compound  symmetry  theory  absorption cross section per unit volume of a small sphere in water from 400 to 700 nm [μm²/μm³]  absorption cross section per unit volume of a small sphere in water from 700 to 1350 nm [μm²/μm³]
Ag5Al3  P1  DFT-r2SCAN  14  3.3
LaIrSi2  Cmcm  DFT-r2SCAN  19  7.6
SrSn2Te4  Cmcm  r2SCAN+rVV10  11  3.7
ScMgZn2  Fm-3m, No. 225  DFT-r2SCAN  16  6.0
VCoB3  Cmcm, No. 63  DFT-r2SCAN  13  4.2
CaRhGa2  Cmcm, No. 63  DFT-r2SCAN  25  4.8
MgZrZn2  P4/mmm, No. 123  DFT-r2SCAN  18  6.1
CaRhZnGa2  I-4m2  DFT-r2SCAN  28  4.9
ZrPt4Zn3  Pmma, No. 51  DFT-r2SCAN  14  4.0
MgRh3Zn4  P4/mmm, No. 123  DFT-r2SCAN  22  5.3
Sc4RhIr2  R-3m, No. 166  DFT-r2SCAN  18  4.7
Sr3Cu6Ga5  Immm  DFT-r2SCAN  25  5.2